## amorphous SiO2 with a surface OH density of 4.1 nm⁻², band of the antisymmetric N-C stretch of CH2 bonded to C and N (mixed with the rock of CH3 bonded to C; rock of CH2 bonded to C and N; one mode per cell) at the reacting site after the step O-H* + SiMe3(NEt2) → O-SiMe2(NEt2)* + CH4, cell area 1.5 nm²
rev-vdW-DF2 results
remark: such values missed their lab check in r2SCAN+rVV10; one small patch, and a learned potential made the glass; the product may have lower forms
harmonic frequency: 1133 cm-1